zinc-blende GaAs in F-43m, Si on Ga's site next to a vacancy of Ga, charge -2, atom: As with 1 Si at 2.36 Å and 2 Ga at 2.46 Å, 2.3 Å from the defect | r2SCAN | As Bader charge q (ground state) -0.58 e | change in As Bader charge relative to the perfect crystal 0.09 e